{"compound": "Mg2Au3AgHg3", "space_group": "Cm", "method": "WC", "remark": "doubtful: it includes the strain energy of another functional's geometry", "enthalpy of formation [eV/atom]": -0.42}
{"compound": "Pt2Co3NiCu2Ru8", "space_group": "I4mm", "method": "GGA-PBEsol", "enthalpy of formation [eV/atom]": 0.20}
{"compound": "Ti3InAl4N8", "space_group": "P3m1", "method": "PET-OMat-S (machine-learned potential)", "enthalpy of formation [eV/atom]": -1.09}
{"compound": "Cs2GeBr3Cl2I", "space_group": "Cm", "method": "PET-OMat-S (machine-learned potential)", "enthalpy of formation [eV/atom]": -1.32}
{"compound": "Sc2Ir", "space_group": "Fd-3m", "method": "HSE", "enthalpy of formation [eV/atom]": -0.87}
{"compound": "Ta2Ru", "space_group": "I4/mmm", "method": "vdW-DF2", "remark": "doubtful: it includes the strain energy of another functional's geometry", "enthalpy of formation [eV/atom]": -0.22}
{"compound": "LiAg4Cu", "space_group": "Amm2", "method": "HSE", "enthalpy of formation [eV/atom]": -0.02}
{"compound": "HfTiZr6Pd4", "space_group": "I4mm", "method": "DFT-LDA", "remark": "doubtful: it includes the strain energy of another functional's geometry", "enthalpy of formation [eV/atom]": -0.47}
{"compound": "ScHfZn2", "space_group": "Fm-3m", "method": "r2SCAN+SOC", "remark": "doubtful: it includes the strain energy of another functional's geometry", "enthalpy of formation [eV/atom]": -0.29}
{"compound": "Zr5S4", "space_group": "I4/m", "method": "PET-OMat-S (machine-learned potential)", "enthalpy of formation [eV/atom]": -1.31}
{"compound": "CaAuAs", "space_group": "P-6m2", "method": "MACE-MPA-0 (machine-learned potential)", "enthalpy of formation [eV/atom]": -0.84}
{"compound": "Ca6AuAg", "space_group": "I4/mmm", "method": "PET-OMAD-S (machine-learned potential)", "enthalpy of formation [eV/atom]": -0.27}